First-principles data

Sc2ZnSnO6 [R3, rhombohedral], +2% uniaxial deformation along [0001]
functional: DFT-r2SCAN
strain averaged over the two transverse directions: -0.464 %

Ga3Al2PAs4 [R3m, rhombohedral], -1.6% uniaxial deformation along [11-20]
functional: DFT-HSE06
strain averaged over the two transverse directions: 0.362 %

Ga3AlN4 [R3m, rhombohedral], -0.8% uniaxial deformation along [11-20]
functional: DFT-HSE06
strain averaged over the two transverse directions: 0.195 %

CaLa2Ga3 [P4/mmm], +1.2% uniaxial strain along [001]
functional: DFT-r2SCAN
strain averaged over the two transverse directions: -0.481 %

chalcopyrite copper aluminium disulphide, +2% uniaxial deformation along [001]
functional: DFT-r2SCAN
strain averaged over the two transverse directions: -0.766 %

Ga2PSb [R3m, rhombohedral], -1.2% uniaxial deformation along [0001]
functional: DFT-r2SCAN
strain averaged over the two transverse directions: 0.234 %

Hf5Pt3 [P-4m2, tetragonal], +1% uniaxial deformation along [001]
functional: DFT-r2SCAN
strain averaged over the two transverse directions: -0.267 %

beta-beryllium monoxide, +1% uniaxial deformation along [110]
functional: DFT-HSE06
strain averaged over the two transverse directions: -0.181 %

WRu2Ni [P4/mmm, tetragonal], -1% uniaxial deformation along [001]
functional: DFT-r2SCAN
strain averaged over the two transverse directions: 0.394 %

Na2PbCdCl6 [R3, rhombohedral], +0.5% uniaxial deformation along [1-100]
functional: DFT-r2SCAN
strain averaged over the two transverse directions: -0.177 %

SnSiC [P-3m1], +1.5% uniaxial strain along [1-100]
functional: DFT-r2SCAN
strain averaged over the two transverse directions: -0.244 %

Mg2Zn2S3Se [P3m1], +2% uniaxial strain along [11-20]
functional: DFT-r2SCAN
strain averaged over the two transverse directions: -0.649 %